First-principles data

Compound	Space group	Theory	Remark	Result	lab value
NiPt5VHfSi8	Pm, No. 6	DFT (LDA)	doubtful: it includes the strain energy of another functional's geometry	formation energy -0.57 eV/atom	-
griceite (LiF)	-	HSE06+D3(BJ)	-	calculated band gap 11.56 eV	band gap 14.0 eV